Within DFT (r2SCAN), stannite Ag2ZnSnTe4 is found to have a heat of formation of -0.25 eV atom⁻¹. rhombohedral CaPdAgZn (R3m, #160) was studied in vdW-DF, where its heat of formation equals -0.49 eV atom⁻¹. Within rMS-RPBEl, trigonal InGaPBi (P3m1, #156) is found to have a heat of formation of -0.07 eV atom⁻¹. Within PET-MAD-S 1.6 (machine-learned potential), tetragonal ordered RbLiSe0.5Te0.5 (P4mm, #99) is found to have a heat of formation of -1.32 eV atom⁻¹.